Calculated properties

ScMg2Zr intermetallic [P4/mmm] was studied in r2SCAN meta-GGA, where its interband ε2 (3 eV) equals 8.0 and its interband ε2 (5 eV) equals 4.7.
La4Bi2N2Se [C2/m] was studied in r²SCAN+rVV10, where its interband ε2 (0.5 eV) equals 2.6, its interband ε2 (0.75 eV) equals 2.4, its interband ε2 (1 eV) equals 3.5, its interband ε2 (1.25 eV) equals 3.8, its interband ε2 (1.5 eV) equals 3.1 and its interband ε2 (2 eV) equals 3.7.
Sc3PtGa2 intermetallic [P4/mmm] was studied in r2SCAN meta-GGA, where its interband ε2 (3 eV) equals 13 and its interband ε2 (5 eV) equals 12.
YPt2Ag intermetallic [I4/mmm] was studied in r2SCAN meta-GGA, where its interband ε2 (0.5 eV) equals 1.5, its interband ε2 (0.75 eV) equals 9.5, its interband ε2 (1 eV) equals 14, its interband ε2 (1.25 eV) equals 24, its interband ε2 (1.5 eV) equals 27 and its interband ε2 (2 eV) equals 26.
Y2MgAl2 [P4/mbm] was studied in r2SCAN meta-GGA, where its interband ε2 (3 eV) equals 8.1 and its interband ε2 (5 eV) equals 7.0.
Y2NiAuC (yttrium nickel gold carbide) [P4/mmm] was studied in r2SCAN meta-GGA, where its interband ε2 (3 eV) equals 8.3 and its interband ε2 (5 eV) equals 5.3.
Sc3Ni2Al [P4/mmm] was studied in r2SCAN meta-GGA, where its interband ε2 (3 eV) equals 14 and its interband ε2 (5 eV) equals 9.1.
Hf6RhAl2 intermetallic [P-62m] was studied in r2SCAN meta-GGA, where its interband ε2 (0.5 eV) equals 53, its interband ε2 (0.75 eV) equals 33, its interband ε2 (1 eV) equals 23, its interband ε2 (1.25 eV) equals 22, its interband ε2 (1.5 eV) equals 20 and its interband ε2 (2 eV) equals 19.
Within r2SCAN meta-GGA, MgAg5 intermetallic [Cmmm] is found to have an interband ε2 (3 eV) of 3.8 and an interband ε2 (5 eV) of 3.7.
Ca3Pd8Sb [R3m] was studied in r2SCAN meta-GGA, where its interband ε2 (0.5 eV) equals 67, its interband ε2 (0.75 eV) equals 45, its interband ε2 (1 eV) equals 31, its interband ε2 (1.25 eV) equals 25, its interband ε2 (1.5 eV) equals 26 and its interband ε2 (2 eV) equals 17.
Within r2SCAN meta-GGA, ZrTa3C4 (zirconium tantalum carbide) [I4/mmm] is found to have an interband ε2 (3 eV) of 5.6 and an interband ε2 (5 eV) of 14.
Within r2SCAN meta-GGA, MoNi2Si2 (molybdenum nickel silicide) [P4/mbm] is found to have an interband ε2 (0.5 eV) of 32, an interband ε2 (0.75 eV) of 31, an interband ε2 (1 eV) of 33, an interband ε2 (1.25 eV) of 23, an interband ε2 (1.5 eV) of 16 and an interband ε2 (2 eV) of 13.
Within r²SCAN+rVV10, Ag2SnSe3 (silver tin selenide) [Imm2] is found to have an interband ε2 (0.5 eV) of 3.7, an interband ε2 (0.75 eV) of 3.9, an interband ε2 (1 eV) of 5.2, an interband ε2 (1.25 eV) of 5.8, an interband ε2 (1.5 eV) of 4.6 and an interband ε2 (2 eV) of 4.9.
Within r2SCAN meta-GGA, Ca2Pt4CuAs3 (calcium platinum copper arsenide) [P-4m2] is found to have an interband ε2 (3 eV) of 9.4 and an interband ε2 (5 eV) of 6.3.
Within r2SCAN meta-GGA, Sr2Ni3CuSi2 (strontium nickel copper silicide) [P3m1] is found to have an interband ε2 (0.5 eV) of 34, an interband ε2 (0.75 eV) of 12, an interband ε2 (1 eV) of 8.3, an interband ε2 (1.25 eV) of 9.0, an interband ε2 (1.5 eV) of 13 and an interband ε2 (2 eV) of 9.4.
Within r²SCAN+rVV10, In12Bi3Sb (indium bismuth antimonide) [P4/mmm] is found to have an interband ε2 (3 eV) of 11 and an interband ε2 (5 eV) of 1.9.